* rhombohedral Na₂Br₃ in R-3c, rhombohedral: DFT (PBEsol) heat of formation -1.2 eV/atom
* cubic Mg₄TiSnO₈ in F-43m, cubic: DFT (PBEsol) heat of formation -2.7 eV/atom
* Pb2CoZnO4 in P4/mmm: DFT (PBEsol) heat of formation -0.9 eV/atom
* In8P3As5 in Amm2, Amm2 order with 42% unlike pairs: DFT (PBEsol) heat of formation -0.2 eV/atom
* orthorhombic CoMn in Pmmn, orthorhombic: r2SCAN meta-GGA (remark: doubtful: it includes the strain energy of another functional's geometry) heat of formation 0.4 eV/atom
* tetragonal CuCl₂ in P4/mmm, tetragonal: PET-OMat-S (machine-learned potential) (remark: doubtful: it includes the strain energy of another functional's geometry) heat of formation -0.5 eV/atom; vs measured: CuCl2 (C2/m): formation enthalpy = -220.1 kJ/mol (298 K)
* monoclinic Nb₂W₂As₃P₅ in Cm, monoclinic: r2SCAN meta-GGA heat of formation -0.5 eV/atom
* MgSiSb2 in Pna21: DFT-LDA heat of formation 0.0 eV/atom